Q: What does r2SCAN give for B substituting for Si at the (103)[010] symmetric tilt grain boundary in C11b MoSi2 (one solute atom per 0.99 nm²) (remark: not checked against measurements)?
A: The minimum segregation energy over all sites, relative to a substitutional site in bulk MoSi2 (negative if bound) is -0.43 eV.